| compound | symmetry | case | method | remark | ΔH$_f$ (E$_F$ = E$_{VBM}$ + E$_g$/2) [eV] |
|---|---|---|---|---|---|
| dmitryivanovite (monocalcium aluminate) | - | Ho on the Ca site (Ho$_{\mathrm{Ca}}$), site 4e at 0.47 0.24 0.15, in the growth that favours it most | r2SCAN with HSE06 band edges | further charges may be stable | -0.81 |
| Pr$_2$(HPO$_3$)$_3$·H$_2$O | P2$_1$/c, No. 14 | F on the O site (F$_{\mathrm{O}}$), site 4e at 0.34 0.12 0.8, in equilibrium with the phases into which the crystal would decompose | r2SCAN with HSE06 band edges | - | 0.61 |